Calculated properties

Formula  Space group  System  Theory  Result
C6Ca3FeMg2O18  P-1  -  Boltzmann equation in r2SCAN+U  average frequency-normalised phonon broadening at 300 K from r2SCAN+U Boltzmann transport calculations 2.03 %
La4MgMo2O12  C2/m  temperature: 300, grain: 50  Boltzmann equation in r2SCAN+U  average frequency-normalised phonon broadening at 300 K from r2SCAN+U Boltzmann transport calculations 9.03 %
MnNi18O20  I4/mmm  -  Boltzmann equation in r2SCAN+U  average frequency-normalised phonon broadening at 300 K from r2SCAN+U Boltzmann transport calculations 1.40 %
Mg11Mn2O13  Immm  -  Boltzmann equation in r2SCAN+U  average frequency-normalised phonon broadening at 300 K from r2SCAN+U Boltzmann transport calculations 1.10 %
Li4O5U  I4/m  -  Boltzmann equation in r2SCAN+U  average frequency-normalised phonon broadening at 300 K from r2SCAN+U Boltzmann transport calculations 11.62 %
LaMoO3  Pnma  temperature: 300, grain: 50  Boltzmann equation in r2SCAN+U  average frequency-normalised phonon broadening at 300 K from r2SCAN+U Boltzmann transport calculations 2.19 %; wave-like tunneling fraction of the lattice thermal conductivity at 300 K from the Boltzmann transport equation with r2SCAN+U 7.13 %
CaMg30VO32  P4/mmm  -  Boltzmann equation in r2SCAN+U  average frequency-normalised phonon broadening at 300 K from r2SCAN+U Boltzmann transport calculations 0.80 %
Al2O5V  C2/c  temperature: 300, grain: 50  Boltzmann equation in r2SCAN+U  average frequency-normalised phonon broadening at 300 K from r2SCAN+U Boltzmann transport calculations 1.32 %; wave-like tunneling fraction of the lattice thermal conductivity at 300 K from the Boltzmann transport equation with r2SCAN+U 4.55 %
Cr2O(PO4)  Pnma  temperature: 300, grain: 50  Boltzmann equation in r2SCAN+U  average frequency-normalised phonon broadening at 300 K from r2SCAN+U Boltzmann transport calculations 1.30 %; wave-like tunneling fraction of the lattice thermal conductivity at 300 K from the Boltzmann transport equation with r2SCAN+U 6.00 %
Li5O8Si2V  P21  temperature: 300  Boltzmann equation in r2SCAN+U  average frequency-normalised phonon broadening at 300 K from r2SCAN+U Boltzmann transport calculations 2.01 %; wave-like tunneling fraction of the lattice thermal conductivity at 300 K from the Boltzmann transport equation with r2SCAN+U 10.41 %
CoO8P2Sn  C2/m  temperature: 300, grain: 50  Boltzmann equation in r2SCAN+U  average frequency-normalised phonon broadening at 300 K from r2SCAN+U Boltzmann transport calculations 1.66 %; wave-like tunneling fraction of the lattice thermal conductivity at 300 K from the Boltzmann transport equation with r2SCAN+U 3.60 %
Fe2O6W  P42/mnm  temperature: 300  Boltzmann equation in r2SCAN+U  average frequency-normalised phonon broadening at 300 K from r2SCAN+U Boltzmann transport calculations 3.42 %; wave-like tunneling fraction of the lattice thermal conductivity at 300 K from the Boltzmann transport equation with r2SCAN+U 8.80 %
Cl6CrFLi4  R3m  temperature: 300  Boltzmann equation in r2SCAN+U  average frequency-normalised phonon broadening at 300 K from r2SCAN+U Boltzmann transport calculations 6.90 %; wave-like tunneling fraction of the lattice thermal conductivity at 300 K from the Boltzmann transport equation with r2SCAN+U 13.25 %
spinel GeNi2O4  -  temperature: 300, grain: 1  Boltzmann equation in r2SCAN+U  average frequency-normalised phonon broadening at 300 K from r2SCAN+U Boltzmann transport calculations 0.93 %; wave-like tunneling fraction of the lattice thermal conductivity at 300 K from the Boltzmann transport equation with r2SCAN+U 1.49 %
Mn2O6Pb  P-31m  temperature: 300  Boltzmann equation in r2SCAN+U  average frequency-normalised phonon broadening at 300 K from r2SCAN+U Boltzmann transport calculations 0.76 %; wave-like tunneling fraction of the lattice thermal conductivity at 300 K from the Boltzmann transport equation with r2SCAN+U 1.33 %
BiLaMn4O12  P-31m  temperature: 300  Boltzmann equation in r2SCAN+U  average frequency-normalised phonon broadening at 300 K from r2SCAN+U Boltzmann transport calculations 0.91 %; wave-like tunneling fraction of the lattice thermal conductivity at 300 K from the Boltzmann transport equation with r2SCAN+U 4.00 %